[transition-state theory on r2SCAN+rVV10] low-cristobalite SiO2(101) carrying 4.9 single silanol (≡Si–OH) sites per nm², etch step (*O)HfF3 + HF(g) → *OH + HfF4(g) (HF breaking the last Hf-O back bond; once the site has reacted with 2 HF; Hf in place of the reacting Si atom; the site also has a dative bond to *OH), simulation cell of 1.63 nm² (remark: this method missed its lab check on barriers; the products lie above the transition state; the reference surface relaxed to a lower form): log10 of the reaction rate per free site in s⁻¹ from the gas phase at 1 Torr and 250 °C = 3.3, log10 of the reaction rate per free site in s⁻¹ from the gas phase at 1 Torr and 600 °C = 2.6, log10 of the elementary-step rate constant in s⁻¹ from the adsorbed state at T = 25 °C = 2.9, log10 of the elementary-step rate constant in s⁻¹ from the adsorbed state at T = 250 °C = 6.6, log10 of the elementary-step rate constant in s⁻¹ from the adsorbed state at T = 600 °C = 8.5
[transition-state theory on r2SCAN+rVV10] hydrogen-covered silicon (001)-2×1 surface with its in-plane lattice parameter changed by +3.0%, reaction GeH4(g) + H* → GeH3* + H2(g) (exchange with a surface group; the two bonds swap partners) at a surface Si atom, A = 2.51 nm² per surface cell (remark: not checked against measurements; a lower path may exist): log10 of the reaction rate per free site in s⁻¹ from the gas at 1 Torr and 400 °C = -14.3, log10 of the reaction rate per free site in s⁻¹ from the gas at 1 Torr and 600 °C = -10.0, log10 of the reaction rate per free site in s⁻¹ from the gas at 1 Torr and 800 °C = -7.3, log10 of the reaction rate per free site in s⁻¹ from the gas at 1 Torr and 1000 °C = -5.4, log10 k_ads→TS (k in s⁻¹) at 400 °C = -6.5
[transition-state theory on r2SCAN+rVV10] F-terminated Si0.5Ge0.5(100)-(2×1) surface with one F per dimer atom, etch step F2(g) → F (on a further Si and a further Ge) + F (on its neighbour Ge), with the surface's Si-Ge parted (the first reaction of F2 near the Ge-Ge back bond of (*Ge)2(*SiF)GeF), surface area of 1.22 nm² per cell (remark: this method missed its lab check on barriers; another bond may react more easily; one random arrangement of the alloy): log10 of the reaction rate per free site (s⁻¹) from the gas at 1 Torr and 600 °C = 4.3, log10 k_ads→TS (s⁻¹) at 25 °C, adsorbed state as reactant = 11.8, log10 k_ads→TS (s⁻¹) at 250 °C, adsorbed state as reactant = 12.1, log10 k_ads→TS (s⁻¹) at 600 °C, adsorbed state as reactant = 12.3
[transition-state theory on r2SCAN+rVV10] clean Ge(111)-2×2 with adatoms, reaction Ge2H6(g) → GeH3* + GeH3* (dissociative adsorption; GeH3 goes to the Ge adatom and GeH3 to the Ge rest atom) at an adatom and the nearest rest atom (bare Ge and bare Ge), 1.66 nm² cell (remark: this method missed its lab check on barriers): log10 of the reaction rate per free site in s⁻¹ from the gas at 1 Torr and 300 °C = -2.1, log10 of the reaction rate per free site in s⁻¹ from the gas at 1 Torr and 400 °C = -1.5, log10 of the reaction rate per free site in s⁻¹ from the gas at 1 Torr and 500 °C = -1.0, log10 k_ads→TS (k in s⁻¹) at 300 °C = 5.2, log10 k_ads→TS (k in s⁻¹) at 400 °C = 6.2, log10 k_ads→TS (k in s⁻¹) at 500 °C = 7.0
[transition-state theory on RPBE//r2SCAN+rVV10] (0001) face of beta-Si3N4 carrying 6.0 NH2 and 6.0 NH groups per square nanometer, etch step (*N)2(*NH)Si(OCH3) + HF(g) → (*N)2SiF(OCH3)···*NH2 (HF adding across the Si-N back bond (to *NH)), simulation cell of 1.50 nm² (remark: r2SCAN+rVV10 missed its lab check on barriers): log10 of the reaction rate per free site in s⁻¹ from the gas phase at 1 Torr and 250 °C = -9.4, log10 of the reaction rate per free site in s⁻¹ from the gas phase at 1 Torr and 600 °C = -4.7, log10 of the elementary-step rate constant in s⁻¹ from the adsorbed state at T = 25 °C = -15.1, log10 of the elementary-step rate constant in s⁻¹ from the adsorbed state at T = 250 °C = -3.3, log10 of the elementary-step rate constant in s⁻¹ from the adsorbed state at T = 600 °C = 3.0